First-principles data

| compound | symmetry | case | method | remark | result |
|---|---|---|---|---|---|
| SiI2OCH(CH3)2(ads) → SiIOCH(CH3)2(ads) + I(ads) on C54-TiSi2(131) (Si/Ti termination, a < b < c) | - | - | rev-vdW-DF2 | - | Si-I distance in the transition state (breaking bond) 3.14 Å; magnitude of the transition state's imaginary frequency (rigid slab) 39 cm-1; net Bader charge on the adsorbate in the transition state -0.77 e; zero-point correction to the forward barrier -0.01 eV |
| ordered Hf0.5Zr0.5O2 | Pc | scandium at the hafnium position next to yttrium at the hafnium position, polar o-phase, (001) planes stacked Hf/Zr/Hf/Zr, q = 0 | r2SCAN | such values missed their lab check | initial-state O 1s binding-energy shift from the perfect crystal (one atom 1.3 Å from the defect's centre) -0.34 eV; initial-state O 1s binding-energy shift from the perfect crystal (one atom 1.4 Å from the defect's centre) -0.45 eV; initial-state O 1s binding-energy shift from the perfect crystal (one atom 2.5 Å from the defect's centre) -0.11 eV; initial-state O 1s binding-energy shift from the perfect crystal (one atom 2.8 Å from the defect's centre) -0.38 eV; initial-state O 1s binding-energy shift from the perfect crystal (one atom 2.9 Å from the defect's centre) -0.26 eV; initial-state O 1s binding-energy shift from the perfect crystal (one atom 3.0 Å from the defect's centre, the lower in value of 2 sorts there) -0.25 eV |
| ordered ZnSe0.25S0.75 | P-43m | sodium at the zinc position, atomically ordered alloy | r²SCAN with HSE06 band edges + a polaron self-interaction correction | may be too deep; the host's gap may be too narrow; this method missed its lab check | transition level above valence band (0/-1) 0.52 eV; transition level below conduction band (0/-1) 2.51 eV |
| polar orthorhombic HfO2 with Ti substituting for 6.25% of the cations | - | (001) film, in-plane biaxial strain 0%, a single quasi-random Hf30Ti2O64 configuration, best (lowest) unconstrained path found for reversing P in 32 f.u. | HSE06 on r²SCAN+rVV10 geometries | not checked against measurements | switching barrier 38.6 meV per formula unit |
| scandium-doped ZrO2, antipolar orthorhombic phase (Pbca), 12.5% of cation sites doped, 3.12% of oxygen sites vacant as compensation | - | ε_xx = ε_yy = +2% referred to the polar phase's (001) plane, this phase's own lowest-energy orientation, one SQS realization, Zr28Sc4O62 | HSE06 on r²SCAN+rVV10 geometries | not checked against measurements; the polar phase is strongly distorted | highest filled level relative to the polar Pca21 film's (aligned at the anions) -0.08 eV; lowest empty level relative to the polar Pca21 film's (aligned at the anions) -0.04 eV |
| wurtzite aluminium nitride | P63mc | carbon at the nitrogen position next to silicon at the aluminum position, charge +1, spin 1/2, about Cs symmetry, nucleus: Si with 3 N at 1.78 Å and 1 C at 1.82 Å, part of the defect, 1.82 Å from the atom with the most spin | HSE06 | the isotropic part lacks core polarization | isotropic ²⁹Si hyperfine coupling a 28.6 MHz; axial ²⁹Si hyperfine coupling b (A∥ = a + 2b) -0.32 MHz |
| β-Ga2O3 | C2/m | Fe on Ga's site next to Mg on Ga's site, in its lowest form at each charge | r2SCAN | the supercell may bias an open shell's anisotropy; not checked against measurements | slope of the formation energy with tensile biaxial strain in the (001) plane (charge +1, Fermi level at the valence band top) 24 meV/%; slope of the formation energy with tensile strain under uniaxial stress along [100] (charge +1, Fermi level at the valence band top) 13 meV/% |
| Br-Si(100)(2×1) with one Si-Br bond on each dimer atom | - | one impact of a neutral 75 eV Ar atom, normal incidence, aimed 0.1 Å from the highest atom (Br), path passing 0.10 Å from Br 2.1 Å above the top and 0.70 Å from Si at the top, slab at 0 K, depth below the host's highest atom (negative above) | r²SCAN molecular dynamics | the slab is thin for this impact; one trajectory, not a mean | depth of the projectile (at 25 fs) -3.53 Å; depth of the projectile (at 33.2 fs) -4.10 Å; depth of the projectile (at 42.1 fs) -4.73 Å |
| hydroxylated (-111) face of monoclinic-phase HfO2 with singly coordinated OH at 2.3 nm⁻² and bridging OH at 2.3 nm⁻² | - | band of the antisymmetric Si-C stretch of CH3 bonded to Si (mixed with the rock of CH3 bonded to Si; 2 modes per cell) at the reacting site after the step O-H* + SiMe3Cl → O-SiMe3* + HCl, cell covering 1.3 square nanometres | r²SCAN+rVV10 | not checked against measurements; the product may have lower forms | infrared intensity (per cell, field normal to the surface) 0.4 km/mol |
| polar orthorhombic (Pca21) HfO2 with S on 1.56% of the anion sites | - | stress-free, Hf32O63S cell | r²SCAN+rVV10 | - | volume per cation site 33.38 Å³; mean polar displacement of the anions from their fluorite sites 0.300 Å |
| amorphous Al2O3 with 7.2 OH per nm² | - | etch step *Al + *OH + HF(g) → *Al-F + H2O(g) (HF turning OH into H2O), 1.11 nm² cell | RPBE//r²SCAN+rVV10 | not checked against measurements; a barrierless path may exist; a better way to the gas may need less; one patch of a glass that a learned potential made; other bonds change too; the surface is metastable, as it has a lower form | overall barrier (largest rise from any state to a later one, desorption included) 1.09 eV |
| Ru(0001) surface with a monolayer of hydrogen adsorbed at fcc hollow sites | - | Cl atom (bonded to Si; one of 2 alike) of intact adsorbed SiCl2, adsorbed at an areal density of 0.99/nm² | PBEsol ΔSCF on r²SCAN+rVV10 geometries | not checked against measurements; a bond of the surface opens | core-level Cl 2p3/2 binding-energy shift (relative to Cl bonded to Si in gaseous SiCl2, after adding the adsorbate-free surface's work function) -2.25 eV |
| polar orthorhombic (Pca21) Hf0.5Zr0.5O2 | - | film orientation (011), biaxial strain -3%, one Hf16Zr16O64 SQS, switching path: uniform, polar ↔ spacer layer swap | PBEsol | not checked against measurements | switching barrier 39.9 meV per formula unit; spontaneous polarization (half the charge switched along c) 59.1 μC/cm² |
| NbSi2 | P6222 | Ni migration by the vacancy mechanism, on Si's site, paired with a vacancy of Si | PBEsol on r²SCAN geometries | not checked against measurements; activation energies built on it missed their lab check | migration barrier (along [001]) 0.76 eV; upper bound on the migration barrier (in all three dimensions) 1.00 eV; top of the highest hop in which the guest moves (above the lowest guest-vacancy pair) 0.76 eV |
| H-decorated O vacancy close to the interface of Si4O5N2 on Si(001) | - | in the amorphous Si4O5N2, 4.7 Å away from interface 1 | r2SCAN | one site in one model; one charge is only metastable; the passivant doesn't stay bonded at the defect; the defect moves or rebonds away from this site; its rebonding leaves an atom further out short of a bond; its depth differs with its charge; the same calculation in HSE06 missed its lab check | transition level above valence band of Si (+3/+2) -1.03 eV; transition level above valence band of Si (+3/+1) -1.33 eV; transition level above valence band of Si (+2/+1) -1.63 eV |
| dimerized Si0.5Ge0.5(100) (2×1) precovered with one H per dimer atom and loaded with an additional 3.3 HCl per nm² | - | recoil ejection of Cl from the surface, 1.22 nm² slab at 0 K, outermost Cl with 1 bond to substrate Si, launched at 4.246 eV along the outward normal, single run | r²SCAN molecular dynamics | - | angle of its flight from the normal (as the Cl3Si comes clear) 30 degrees; kinetic energy of its lateral motion (as the Cl3Si comes clear) 0.08 eV; kinetic energy of its rotation and vibration (as the Cl3Si comes clear) 0.50 eV; kinetic energy of the slab (as the Cl3Si comes clear) 0.17 eV; largest displacement in the slab (as the Cl3Si comes clear) 0.47 Å |
| reaction MoBr4* → MoBr3* + Br* on Si-terminated Mo3Si(110) precovered with 7.4 Br per nm² | - | 1.35 nm² of surface per periodic cell | RPBE//rev-vdW-DF2 | the reactant is unbound in this method, so this means little | activation barrier from the adsorbed reactant 4.69 eV |
| H3PO4-mediated hydrolytic cleavage of the Si–Si bond of the silicon model cluster SiH2(OH)-SiH3 in water | - | 3 additional explicit water molecules, 1 M etchant, associative pathway, not the lowest path found | r²SCAN-D4/SMD//B3LYP-D4 | this method missed its lab check | Gibbs energy barrier at 25 °C (largest rise from the reactants or any minimum reached first) 116.2 kJ/mol |
| amorphous In-Zn oxide (In:Zn = 1:5) | - | O atom (of a hydroxyl; neighbours Zn at 2.01 Å (which has 4 O), Zn at 2.14 Å (4 O), In at 2.49 Å (6 O); H at 0.976 Å; 0.98 Å from the defect) at interstitial H (charge +1; as a hydroxyl; nearest metals Zn at 2.4 Å, Zn at 2.4 Å, Zn at 2.6 Å, Zn at 2.6 Å and In at 2.7 Å) | r²SCAN with a full core hole | such values missed their lab check; a learned potential made the glass | shift of the onset of the O K-edge absorption (relative to the same atom without the defect) 1.84 eV; shift of the centroid of the O K-edge absorption (relative to the same atom without the defect) 0.84 eV |
| AlN (P63mc) with B on 2.78% of the Al sites (1.3×10²¹ cm⁻³) | - | periodic array of neutral dopants, at the undoped r2SCAN lattice, no spin-orbit coupling | LAK on r²SCAN geometries | not checked against measurements | dopant scattering potential for electrons (rms matrix element times cell volume, between states 0.63 Å⁻¹ apart and 0.80 eV from the band edge) 40 eV Å³ |
| iridium(IV) oxide | P42/mnm | vacancy-assisted silver migration, Ir-substitutional, in a pair with V_Ir, rich limits at Δμ_i = 0 or zero vacancy formation energy, whichever is reached first, without other compounds | r2SCAN | this method missed its lab check; a structure wasn't relaxed in its final electronic state; diffusion in real samples may be far faster | activation energy of diffusion with equilibrium vacancies (Ir-rich) 8.45 eV; activation energy of diffusion with equilibrium vacancies (O-rich) 5.59 eV |
| 2H-moly disulfide | - | carbon at the sulfur position next to carbon at the sulfur position, 2H polytype, at the measured lattice, charge -2, D3h symmetry, local vibrational mode: the 2nd highest of 4, shared by the defect's C and C, 2-fold degenerate | RPBE | - | harmonic wavenumber 685 cm-1 |
| Si3N4 on the polar faces of GaN | - | N atom (bonded to 1 N at 1.64 Å, 2 Si at 1.78 to 1.82 Å and 1 Ga at 2.06 Å; 2.7 Å from the defect's centre; 1.3 Å into the amorphous Si3N4 from the interface at the Ga face (0001) of GaN) at an N dangling bond (backed by two Si and one Ga) (charge +1; 1.3 Å into the amorphous Si3N4 from the interface at the Ga face (0001) of GaN) in a stack | PBEsol ΔSCF on HSE06 geometries | atoms' shifts narrowly missed their lab check; one small model of the interface; includes a wider rearrangement of the stack; includes this model's interface dipole | core-level N 1s binding-energy shift (relative to the mean line inside the GaN without the defect) 1.85 eV; initial-state part of the N 1s shift (relative to the mean line inside the GaN without the defect) 1.61 eV; final-state (screening) part of the N 1s shift (relative to the mean line inside the GaN without the defect) 0.24 eV |
| bare Ag(111) | - | ordered monolayer of the thiol C6HF5S (R-SH → RS* + ½ H2, R = pentafluorophenyl), 2.78 molecules per nm², 1 per cell | rev-vdW-DF2 | this kind of calculation missed its lab check; without the metal adatoms that real thiolates bind; such tilts were far too large | tilt of the tails from the surface normal 46 degrees |
| amorphous In-Zn oxide (In:Zn = 1:2) | - | In atom (bonded to 5 O; 3.12 Å from the defect) at interstitial H (charge -1; as a hydroxyl; nearest metals Zn at 2.5 Å, Zn at 2.5 Å, In at 2.7 Å, In at 2.9 Å and Zn at 3.0 Å) | r2SCAN | not checked against measurements; a learned potential made the glass; it may ionize in a larger cell; metals trap two of the electrons, and in HSE06 such forms are almost never as stable as charge +1; includes a lasting rearrangement of the glass; without the cell's charged background, about 0.2 eV higher per unit of positive charge; with the core hole its sign may differ | initial-state In 1s binding-energy shift (relative to its element's mean in the defect-free film) -0.10 eV; initial-state In 1s binding-energy shift (relative to the same atom without the defect) -0.12 eV |
| pristine TiN (100) facet | - | surface Ti atom (bonded to 5 N, and to O of the adsorbate; 0.1 Å below the adsorbate-free surface's top heavy atom; one of 3 alike) beside intact adsorbed Si(OEt)4, adsorbed at an areal density of 0.86/nm² | RPBE ΔSCF on r²SCAN+rVV10 geometries | its lab check passed, but had no case like this | core-level Ti 2p3/2 binding-energy shift (relative to the substrate's own line) 0.12 eV |
| InGaZnO4 | P2/m | N on O's site next to Sn on In's site, with its cations ordered, on the In site with 6 O neighbours at a mean 2.19 Å and the O site with 1 Ga + 3 In neighbours at a mean 2.15 Å, net spin 1 μB at charge +3 and 2 μB at charge +2, in a metastable form at charge +2 | HISS | it has rearranged away from the named sites; one charge is never the lowest (negative U); the pair isn't bound at some charges; such values missed their lab check | relaxation energy (charge +3, from the geometry of charge +2) 1.56 eV |
| pristine Cu(111) | - | C atom (bonded to 3 H and N; one of 2 alike) of intact adsorbed AlH3(NEtMe2), adsorbed at an areal density of 1.14/nm² | PBEsol ΔSCF on r²SCAN+rVV10 geometries | its lab check passed, but had no case like this; at best metastable, as a reacted form is lower; the hole is probably overscreened in this small cell; a charge-transfer final state, so the main line may lie higher | core-level C 1s binding energy (from the Fermi level, calibrated to one measured line) 286.97 eV |
| gold dialuminide | Fm-3m | sulfur diffusing interstitially, ground state S on an Au site with the Au atom pushed out, 1 bar each of H2S and H2, dilute limit, no compound formation | RPBE + harmonic transition-state theory on rescaled r²SCAN geometries and vibrations | not checked against measurements; the lowest interstitial has a host atom off its site, which may take a high barrier to reach; in the undisturbed crystal it would dissolve less, bind to vacancies more strongly and perhaps move faster | log10 of the permeability in atoms/(m s) (100 °C) -15.5; log10 of the permeability in atoms/(m s) (400 °C) 0.8; log10 of the permeability in atoms/(m s) (800 °C) 8.5 |
| pristine In0.5Ga0.5As (110) facet | - | Xe atom (no bond to the surface) of reacted XeF2 (split into Xe (with no bond to the surface), F (on Ga) and F (on As)), adsorbed at an areal density of 0.69/nm² | PBEsol ΔSCF on r²SCAN+rVV10 geometries | its lab check passed, but had no case like this; the alloy is an ordered stand-in; other products may be lower | core-level Xe 3d5/2 binding energy (from the vacuum level of the adsorbate-free surface, calibrated to one measured line) 675.08 eV |
| aqueous cleavage of the Si-Ge bond of Si(OSiH3)2(GeH3)-GeH3 (a cluster model of SiGe under its native oxide) by F⁻ | - | 3 extra explicit H2O, [etchant] = 1 M, associative pathway | ωB97M-V/C-PCM//B3LYP-D4 | this method missed its lab check; the change with temperature is unreliable; ωB97M-V's barriers for Ge and SiGe are far above those from measured etch rates | log10 of the Eyring rate per bond in s⁻¹ (80 °C, 1 mol/L of etchant) 6.5 |
| gaseous TaO2 | - | name: tantalum dioxide | r²SCAN-D4//ωB97X-D3(BJ) | lacks much of the ion's spin-orbit lowering | adiabatic electron affinity 1.92 eV |